| Crystal | System | Theory | Remark | Result |
|---|---|---|---|---|
| a-In–Ga–Zn–O with cation ratio In:Ga:Zn = 2:3:1 | O atom (bonded to 2 Ga and 2 Zn; 2.93 Å from the defect) at interstitial H (charge +1; as a hydroxyl; nearest metals Ga at 2.4 Å, Ga at 2.7 Å, In at 2.7 Å, Zn at 2.8 Å and Ga at 2.9 Å) | HSE06 on r2SCAN geometries | such values missed their lab check; a learned potential made the glass | quadrupole coupling C_Q of ¹⁷O -1.94 MHz |
| amorphous SiO2 sandwiched between TaN(001) electrodes with 4.0 additional O atoms/nm² | N atom (bonded to 6 Ta at 2.20 to 2.25 Å; 4.4 Å into the electrode from the electrode's outer plane) in a stack | r2SCAN | one small model of the interface | Bader charge of N (ground state) -1.84 e |
| BEt3 adsorbed on α-cristobalite SiO2(101) with 4.9 single silanols per nm² | adsorbed without dissociation, 0.61/nm² | r2SCAN+rVV10 | this method missed its lab check | adsorption energy (negative if bound) -0.55 eV |
| TiBr3* → TiBr2* + Br* on the Al-terminated Al3Ti(110) surface | - | optB88-vdW//rev-vdW-DF2 | this method puts whole depositions too far uphill; the program warned about an electronic state | reaction energy (each species adsorbed separately) 0.20 eV |
| adsorbed layer of P atoms on Al-terminated theta-CuAl2(001) | surface cell area 1.46 nm² | r2SCAN+rVV10//rev-vdW-DF2 | not checked against measurements; the surface itself rearranges | mean formation energy per adsorbate (5.5 per nm², against PH3(g) and H2(g)) -1.58 eV; mean formation energy per adsorbate (6.2 per nm², against PH3(g) and H2(g)) -1.44 eV; mean formation energy per adsorbate (6.8 per nm², against PH3(g) and H2(g)) -1.31 eV; mean formation energy per adsorbate (8.2 per nm², against PH3(g) and H2(g)) -1.07 eV |
| (111) facet of CaF2 | reaction Ca(hfac)* + F* + Hhfac(g) → Ca(hfac)2* + HF(g) at a top Ca atom (originally bonded to 7 F), 1.52 nm² surface cell | RPBE//r2SCAN+rVV10 | not checked against measurements | reaction energy of the ligand's uptake 1.12 eV |
| dissociation of adsorbed HCN into adsorbed CH and N on the Al/Co-terminated CoAl(110) surface | - | rev-vdW-DF2 | - | C-N distance in the transition state (breaking bond) 1.96 Å; magnitude of the transition state's imaginary frequency (rigid slab) 388 cm-1; net Bader charge on the adsorbate in the transition state -2.11 e; zero-point correction to the forward barrier -0.07 eV |
| the first transition state in the aqueous cleavage of the Hf-O bond of Hf(OH)3-OHf(OH)3 (a cluster model of HfO2) by H2SO4 | 3 further explicit waters, etchant at 1 mol/L, its parts already together, a path on which the metal first binds the new group; at this point: Hf-O forms | ωB97M-V/SMD//B3LYP-D4 | - | Hf-O Wiberg bond order (bond to the leaving group) 0.52; intrinsic atomic orbital charge on the central Hf 1.81 e; intrinsic atomic orbital charge on the leaving O -0.81 e; Hf-O Wiberg bond order (forming bond) 0.07 |
| amorphous Al2O3 with 7.2 F/nm² | top Al atom (originally bonded to 2 O and 2 F) carrying 1 NMe2 (the surface has 1 F fewer), 1.11 nm² surface cell | r2SCAN+rVV10 | one patch of a glass that a learned potential made; the surface is metastable, as it has a lower form | Bader charge of the Al atom 2.56 e; total Bader charge of the ligands -0.79 e; outward displacement of the Al atom 0.03 Å; length of the Al atom's shortest bond to the surface 1.78 Å; number of the Al atom's remaining bonds to the surface 3 |
| dissociation of SeO2Br2 into SeO2Br and Br in the gas phase | - | CCSD(T)//ωB97X-D3(BJ) | not checked against measurements | bond dissociation energy at 0 K 1.48 eV |
| clean Ge(001)-2×1 | reaction Ge2H6(g) → GeH3* + GeH3* (dissociative adsorption; the two halves go to facing atoms of two dimer rows) at whichever two nearby dimer atoms give the lowest path (bare Ge and bare Ge), 2.56 nm² cell | transition-state theory on rev-vdW-DF2//r2SCAN+rVV10 | r2SCAN+rVV10 missed its lab check on barriers | log10 of the rate of crossing the barrier in s⁻¹ (from the gas at 1 Torr, per free site, 300 °C) -0.1; log10 of the rate of crossing the barrier in s⁻¹ (from the gas at 1 Torr, per free site, 400 °C) 0.1; log10 of the rate of crossing the barrier in s⁻¹ (from the gas at 1 Torr, per free site, 500 °C) 0.3; log10 of the rate constant of crossing the barrier in s⁻¹ (from the adsorbed state, 300 °C) 6.8; log10 of the rate constant of crossing the barrier in s⁻¹ (from the adsorbed state, 400 °C) 7.7; log10 of the rate constant of crossing the barrier in s⁻¹ (from the adsorbed state, 500 °C) 8.3 |
| baddeleyite-type HfO2 | Hf self-interstitial, net magnetization 0 μB (q = 0), 1 μB (q = -1) | HSE06 + one-dimensional multiphonon theory | near or past the s-wave limit, so it only shows fast capture; such values missed their lab check badly, and real capture can be far faster | direct multiphonon capture cross-section at 300 K (electron capture at charge 0) 1.4e-14 cm²; direct multiphonon capture cross-section at 150 K (electron capture at charge 0) 1.5e-14 cm²; direct multiphonon capture cross-section at 450 K (electron capture at charge 0) 1.2e-14 cm²; direct multiphonon capture coefficient at 300 K (electron capture at charge 0) 1.3e-07 cm³/s; activation energy of the capture cross-section near 300 K (electron capture at charge 0) -0.01 eV |
| bare W(110) surface | reaction [C8H20NSi]* + HfCp(NMe2)3 → NMe2* + [C8H20NSi]Hf(C5H5)(NMe2)2* (HfCp(NMe2)3 = (cyclopentadienyl)tris(dimethylamido)hafnium) at a full inhibitor layer of butyl(dimethylamino)dimethylsilane (bound by SiMe2(nBu)(NMe2) → SiC8H20N* + ½ H2; 2.0 per nm²), less one molecule per cell,, 1.48 nm² supercell | optB88-vdW//r2SCAN+rVV10 | not checked against measurements | transition-state energy (relative to the separated reactants) 1.17 eV; activation barrier (from the adsorbed state) 2.34 eV; reaction energy (from the separated reactants to the adsorbed products) -0.50 eV |
| the gas-phase dissociation GaMe2Ph⁺ → GaMe2⁺ + Ph | - | ωB97M-V//ωB97X-D3(BJ) | not checked against measurements | dissociation energy at 0 K 1.13 eV |
| initially bare MgO(100) surface at HCl coverage of 0.7 nm⁻² | 1.41 nm² surface cell | r2SCAN+rVV10 | - | mean Bader charge (added Cl bonded to 1 Mg) -0.83 e; mean Cl-Mg bond length (added Cl bonded to 1 Mg) 2.480 Å |
| crystalline InGaZnO4 (R3m) containing 7.7×10²⁰ cm⁻³ of substitutional Sn on 6.25% of the In positions | crystalline, Ga and Zn in distinct layers, ordered neutral dopants, lattice constants fixed at pristine r2SCAN values, SOC neglected | TASK on r2SCAN geometries | the same calculation in HSE06 missed its lab check | optical effective mass along c (undoped host with as many electrons in rigid bands) 0.414 m_e; optical effective mass perpendicular to c (undoped host with as many electrons in rigid bands) 0.396 m_e |